DFT results

With r²SCAN+D3(BJ), we obtain for GaAlIn2Se6 [R3m, No. 160] (-1.5% axial strain in the [11-20] direction) an average transverse strain of 0.365 %.

Calculations on ZnBa2SeO6 [R-3m, No. 166] (in the Ba2ZnTeO6 lattice) with hybrid DFT (HSE06) yield an average distance from each atom to its closest neighbor of 2.075 angstrom and an average distance from the Se site to its 6 nearest neighbors of 1.824 angstrom.

With DFT (r2SCAN), we obtain for VF3Cl [Pm-3m, No. 221] (remark: doubtful: the run may have ended in a false, metastable or unconverged electronic or spin state) a magnetic moment of 0.37 μB/atom.

With DFT (r2SCAN), we obtain for Al3AgNiPtZr3 [P-6, No. 174] a density of states within about 0.4 eV of the Fermi energy of 0.541 states/eV per atom.

Calculations on C2I4O2Pt2 [C2/c, No. 15] (P = 4 GPa) with TASK yield a theoretical band gap of 1.82 eV.

Calculations on NbCl4 (niobium tetrachloride) [C2/m, No. 12] with hybrid DFT (HSE06) yield a theoretical E_g^dir of 2.072 eV.

Calculations on GeIn4STe6 [P-3m1, No. 164] (-3% (0001) biaxial strain, out-of-plane dimension fixed) with MS0 yield a density of states within about 0.4 eV of the Fermi energy of 0.307 states/eV per atom.

Calculations on GaInAs2 [P3m1, No. 156] with hybrid DFT (HSE06) yield a theoretical band gap of 0.40 eV. As measured, Ga0.5In0.5As (alloy, F-43m) has a band gap of 0.75 eV.